Computed values

ferroelectric orthorhombic hafnium oxide, (La_{Hf}–Y_{Hf}) defect complex, charge -1, spin 1/2, about C1 symmetry; HSE06 (remark: this charge is never the stable one; the electron may be partly the host's own); total spin population on the Hf atoms: -0.01 electrons; total spin population on the La atoms: 0.04 electrons; total spin population on the O atoms: 0.99 electrons; total spin population on the Y atoms: -0.01 electrons